Q: What does r2SCAN with spin–orbit coupling give for Mg₆Bi₃Sb (Cmc2₁)?
A: The VB spin splitting is 0.00 meV, the α (VB spin splitting) is 0.28 eV Å and the spin splitting of the conduction band is 0.00 meV.